We ran r²SCAN on ordered EuS0.25Se0.5Te0.25 in Cmmm, no. 65 and found that its volume per atom is 29.3 A^3/atom.